First-principles data

ThTe in Pm-3m by PBEsol -> line resistivity at 8 nm linewidth and 300 K (square cross-section) 15.7 micro-ohm cm
RhSi in No. 62 by PBEsol -> line resistivity at 8 nm linewidth and 300 K (square cross-section) 41.2 micro-ohm cm
MgPd5Se in P4/mmm by PBEsol -> line resistivity at 8 nm linewidth and 300 K (square cross-section) 39.2 micro-ohm cm
Pd<sub>2</sub>InSb in No. 187 by PBEsol -> line resistivity at 8 nm linewidth and 300 K (square cross-section) 19.8 micro-ohm cm
Y<sub>2</sub>BiPo in No. 166 by PBEsol -> line resistivity at 8 nm linewidth and 300 K (square cross-section) 54.2 micro-ohm cm
CaCu in Cmcm by PBEsol -> line resistivity at 8 nm linewidth and 300 K (square cross-section) 12.3 micro-ohm cm
BaAl<sub>2</sub>H<sub>2</sub> in No. 164 by PBEsol -> line resistivity at 8 nm linewidth and 300 K (square cross-section) 129.3 micro-ohm cm
KYbIn<sub>5</sub> in No. 123 by PBEsol -> line resistivity at 8 nm linewidth and 300 K (square cross-section) 26.2 micro-ohm cm
KSr2Cu in P-3m1 by PBEsol -> line resistivity at 8 nm linewidth and 300 K (square cross-section) 31.1 micro-ohm cm
TiSnS<sub>2</sub> in No. 166 by PBEsol -> line resistivity at 8 nm linewidth and 300 K (square cross-section) 38.3 micro-ohm cm
Pt<sub>5</sub>HgAs in No. 123 by PBEsol -> line resistivity at 8 nm linewidth and 300 K (square cross-section) 31.0 micro-ohm cm
KHgBi in No. 216 by PBEsol -> line resistivity at 8 nm linewidth and 300 K (square cross-section) 156.0 micro-ohm cm
CaZn in No. 221 by PBEsol -> line resistivity at 8 nm linewidth and 300 K (square cross-section) 22.4 micro-ohm cm, electron–phonon resistivity ρ<sub>e</sub>-ph at 300 K times mass density 53.3 μΩ cm g/cm³
Th<sub>2</sub>IrN<sub>2</sub> in No. 139 by PBEsol -> line resistivity at 8 nm linewidth and 300 K (square cross-section) 19.0 micro-ohm cm
LuMgPdIn<sub>4</sub> in No. 123 by PBEsol -> line resistivity at 8 nm linewidth and 300 K (square cross-section) 25.9 micro-ohm cm
ZrNiP in No. 194 by PBEsol -> line resistivity at 8 nm linewidth and 300 K (square cross-section) 42.5 micro-ohm cm
BaCuZnAs<sub>2</sub> in No. 119 by PBEsol -> line resistivity at 8 nm linewidth and 300 K (square cross-section) 64.7 micro-ohm cm
ZrTa<sub>2</sub>C<sub>2</sub> in No. 166 by PBEsol -> line resistivity at 8 nm linewidth and 300 K (square cross-section) 40.5 micro-ohm cm
TiNb<sub>2</sub>Au<sub>2</sub> in No. 107 by PBEsol -> line resistivity at 8 nm linewidth and 300 K (square cross-section) 39.8 micro-ohm cm
LuAuSi in P-6m2 by PBEsol -> line resistivity at 8 nm linewidth and 300 K (square cross-section) 139.3 micro-ohm cm
ScSbTe in No. 129 by PBEsol -> line resistivity at 8 nm linewidth and 300 K (square cross-section) 46.7 micro-ohm cm
KPt<sub>3</sub>Al<sub>2</sub> in No. 191 by PBEsol -> line resistivity at 8 nm linewidth and 300 K (square cross-section) 8.8 micro-ohm cm
PdH in Fm-3m by PBEsol -> line resistivity at 8 nm linewidth and 300 K (square cross-section) 56.3 micro-ohm cm
Y2Ni2In in Cmmm by PBEsol -> line resistivity at 8 nm linewidth and 300 K (square cross-section) 17.9 micro-ohm cm
ZrCuSi in No. 129 by PBEsol -> line resistivity at 8 nm linewidth and 300 K (square cross-section) 32.0 micro-ohm cm
La<sub>3</sub>ThAs<sub>4</sub> in No. 221 by PBEsol -> line resistivity at 8 nm linewidth and 300 K (square cross-section) 43.2 micro-ohm cm
CaLa<sub>3</sub>Si<sub>4</sub> in No. 38 by PBEsol -> line resistivity at 8 nm linewidth and 300 K (square cross-section) 92.7 micro-ohm cm
BaNi<sub>2</sub>Ge in No. 59 by PBEsol -> line resistivity at 8 nm linewidth and 300 K (square cross-section) 21.8 micro-ohm cm
MoP<sub>2</sub> in No. 12 by PBEsol -> line resistivity at 8 nm linewidth and 300 K (square cross-section) 41.1 micro-ohm cm
CaYCdTl in No. 216 by PBEsol -> line resistivity at 8 nm linewidth and 300 K (square cross-section) 37.2 micro-ohm cm
NbRh in No. 123 by PBEsol -> line resistivity at 8 nm linewidth and 300 K (square cross-section) 17.8 micro-ohm cm
NiCuZn in No. 44 by PBEsol -> line resistivity at 8 nm linewidth and 300 K (square cross-section) 9.9 micro-ohm cm